First-principles data

ordered Al$_{0.2}$Ga$_{0.8}$P$_{0.2}$As$_{0.8}$ [Cm, No. 8] / SevenNet-l3i5+D3(BJ) (machine-learned potential) (remark: without LO-TO splitting) / highest optical phonon frequency at Γ 360 cm^-1
nickel [Fm-3m, No. 225] / LDA / magnetic moment per atom 0.58 μB/atom; vs experimental value: saturation moment per atom 0.61 μB (fcc)
WMoCSi [P3m1, No. 156] / PET-MAD-S 1.6 (machine-learned potential) / G$_{VRH}$ 141.6 GPa / polycrystalline Young's modulus (Hill) 359.8 GPa / second-order elastic constant C$_{11}$ 416.4 GPa / second-order elastic constant C$_{12}$ 135.1 GPa / second-order elastic constant C$_{13}$ 211.1 GPa / second-order elastic constant C$_{33}$ 407.9 GPa
ordered In$_{0.2}$Sc$_{0.8}$N [I4/m, No. 87] / PBE (remark: doubtful: it includes the strain energy of another functional's geometry) / formation energy -1.45 eV/atom